Computed values

Crystal & System & Theory & Remark & Quadrupole coupling C_Q of ¹⁷O [MHz] \\
\hline
amorphous form of InGaZnO$_{4}$ & O atom (bonded to 2 In and 2 Zn; 2.65 Å from the defect) at interstitial H (charge -1; as a hydroxyl; nearest metals In at 2.6 Å, Zn at 2.6 Å, Ga at 2.7 Å, In at 2.7 Å and In at 2.7 Å) & LAK on r2SCAN geometries & such values missed their lab check; a learned potential made the glass; metals trap two of the electrons, and in HSE06 such forms are almost never as stable as charge +1 & -2.84 \\
amorphous form of In$_{2}$O$_{3}$ & O atom (bonded to 4 In at 2.16 to 2.35 Å), no defects, quench #1 & LAK on r2SCAN geometries & such values missed their lab check; a learned potential made the glass & 1.19 \\
amorphous oxide with a metal composition of In:Ga:Zn = 1:1:2 & O atom (bonded to 2 In, 1 Ga and 1 Zn; 3.38 Å from the defect) at an O vacancy holding two H (charge 0; as two H on metals; the missing O was bonded to 2 In and 2 Zn; nearest metals Zn at 1.8 Å, In at 2.2 Å, In at 2.4 Å, Zn at 3.0 Å and Ga at 3.4 Å) & LAK on r2SCAN geometries & such values missed their lab check; a learned potential made the glass; the sign means little, as η is near 1 & -2.11 \\
amorphous oxide with a metal composition of In:Ga:Zn = 5:1:6 & O atom (bonded to 2 In and 1 Zn; 3.90 Å from the defect) at interstitial H (charge +1; as a hydroxyl; nearest metals Zn at 2.4 Å, Zn at 2.4 Å, In at 2.5 Å, Zn at 2.8 Å and In at 2.9 Å) & LAK on r2SCAN geometries & such values missed their lab check; a learned potential made the glass & 3.98 \\